compound; symmetry; system; functional; remark; result
monoclinic ZnSn2GeO4; Cm, #8; under an applied pressure of 4 GPa; rev-vdW-DF2; -; hole effective mass (harmonic mean over directions) 2.007 mₑ
Hg3SeTe2; I-4m2; -; MACE-MPA-0 (machine-learned potential); -; B_0 37 GPa
tetragonal Ba2ZrPbO6; P4/mmm, #123; -; r²SCAN; -; volume 15 Å3/atom
trigonal CV2; P-3m1, #164; +2.25% equibiaxial strain in (0001), other strain components zero; GFN1-xTB (tight binding); without LO-TO splitting; highest phonon wavenumber at q = 0 (without LO–TO splitting) 384 cm-1
CdZnSeTe; P3m1; -0.5% biaxial strain in the (0001) plane; PBEsol; -; "strain energy 0.458 meV per atom; average in-plane normal stress (+ tensile, − compressive) -0.411 GPa"
spinel trizirconium tetranitride; -; -; PBE; -; "ν_VRH 0.317; longitudinal wave velocity of the polycrystalline aggregate 7.463 km s⁻¹; polycrystalline transverse sound velocity 3.861 km s⁻¹; θ_D from elastic constants 537.4 K"
monoclinic SnGe4Pb; C2, #5; -; PBEsol; -; "mass per unit volume 7.265 g cm⁻³; mean nearest-neighbour distance 2.613 Å; unit cell dimension a 9.135 Å; lattice parameter b 9.127 Å; lattice parameter c 6.760 Å; conventional unit-cell parameter β 90.26 deg"
orthorhombic vanadium(V) sulfide; Pbam, #55; under an applied pressure of 10 GPa; PBEsol; -; calculated bandgap energy 0.0 eV